Simulation summary

DFT (r2SCAN) predicts that InCuGeS4 in I-4 has a specific heat capacity at constant volume cV (T = 298 K) of 0.414 kJ/(kg K).